Simulation summary

## Zr₂ScMg [P4mm]
DFT (PBEsol) results
incompressibility: 68 GPa

## AuKRbAs [Ama2], at 3 GPa
r2SCAN+D4 results
volume: 28 Å^3/atom

## Pb₄CdTe₅ [I4/mmm]
HSE06 hybrid DFT results
volume: 33 Å^3/atom

## Ag2ZnSiS4 [Pc], -1% uniaxial strain along [001]
r2SCAN meta-GGA results
computed Eg^dir: 2.373 eV
lab value: unstrained Ag2ZnSiS4 (Pc): optical gap 3.28 eV